Calculated properties

PBEsol+DMFT gives a neutral O vacancy defect in manganese palladium oxide MnPd2O6 (P-31m, no. 162) (27-atom cell) a largest long-lived d-shell local moment in the paramagnetic state of 2.996 μ_B and a maximum instantaneous local moment of a d shell of 3.206 μ_B.